Simulation summary

Task: estimate the one-shot HSE06 on r2SCAN+rVV10 orbitals and geometries result for a free-standing (001) film of 6 cation layers cut from tetragonal (P42/nmc) HfO2 (indexed on a 3.6 × 3.6 × 5.2 Å cell, with 2 HF taken up on each face per 25 Å² cell) (remark: not checked against measurements; it may have no barrier to the lower form; sensitive to the arrangement of H; only metastable).
Answer: shift in bulk-based ionization potential from the bare-slab value (averaged over both surfaces) -0.40 eV

Q: What does one-shot HSE06 on r2SCAN+rVV10 orbitals and geometries give for a t-ZrO2 (101) slab in vacuum (P42/nmc, 5 cation layers) (top and bottom surfaces each with 3 H2O added per 45 Å², Miller indices of the 3.6 × 3.6 × 5.2 Å cell) (remark: not checked against measurements; sensitive to the arrangement of H)?
A: The shift in bulk-based ionization potential from the bare-slab value (averaged over both surfaces) is -1.09 eV.